RaMnTeO6 (P312), neutral Mn interstitial, 27-atom cell | r2SCAN | maximum host-atom displacement: 0.319 Å
ordered W0.5Mo0.5S1.5Se0.5 (No. 44), Bi_Mo (site 1 of 2), 1-in-4 replacement | BEEF-vdW (remark: doubtful) | M_tot per cell: 0.250 μ_B | largest atomic spin magnetic moment: 0.080 μ_B